Computed values

C6H12Se2 in P-1, at 2 GPa | HSE06+D3 | calculated smallest direct gap: 2.800 eV
Cr3NiN in P-4m2, keeping the Cr3PtN lattice | HSE12 | net moment: 0.14 μB/atom
Ag3NO3Se in R3c | r²SCAN | elastic constant C33: 65.74 GPa | elastic constant C44: 10.53 GPa | Poisson's ratio (Hill average): 0.410 | longitudinal speed of sound in a polycrystal: 3.283 km/s | transverse speed of sound in a polycrystal: 1.284 km/s | elastic Debye temperature: 176.1 K
LaNiIn in P-62m | vdW-DF2 | volume: 24.8 Å³/atom
Ba2SrCu3As3 in R32, +1% uniaxial deformation along [11-20] | r²SCAN | density of states within about 0.4 eV of the Fermi level: 0.212 states/eV per atom | energy relative to the unstrained cell: 0.798 meV/atom | uniaxial stress, positive in tension: 1.106 GPa
V2Mn4GeSi in I4mm | r2SCAN+rVV10 (remark: doubtful: it includes the strain energy of another functional's geometry) | energy relative to the P4/mmm order with 100% unlike pairs: 105.5 meV/atom
C18H4Cl4As4S4 in P-1 | PET-OMat-S+D3(BJ) (machine-learned potential) | volume: 15.6 Å³/atom
YFe2Ge2 in I4/mmm | GGA-PBEsol | density of states within about 0.2 eV of the Fermi level: 0.974 states/eV per atom | spin polarisation near the Fermi level: -48.93 % | largest spin moment on one atom: 0.555 μB | orbital moment of the most magnetic element: 0.016 μB
Hf6CoGa2 in P-62m, at 8 GPa | CHGNet 0.3.0 (machine-learned potential) | volume: 18.1 Å³/atom
Nb2MoWSe8 in Pm, +2% isotropic strain within the (001) plane | r2SCAN+D3(BJ) | lattice constant a: 5.978 Å | lattice constant b: 3.451 Å | lattice constant c: 12.82 Å | density: 6.974 g/cm³ | shortest distance from W to its first shell of neighbours: 2.550 Å | longest distance from W to its first shell of neighbours: 2.562 Å
VSiP in P4/nmm | RPA@r2SCAN | energy of formation: -0.49 eV/atom
FeCo5Ga2 in I4/mmm, +1% uniaxial deformation along [100] | GGA-PBEsol | lattice constant c: 11.27 Å | density: 8.976 g/cm³ | mean distance to the nearest neighbour: 2.431 Å | shortest distance from Co to its first shell of neighbours: 2.417 Å | longest distance from Co to its first shell of neighbours: 2.912 Å | mean transverse strain: -0.316 %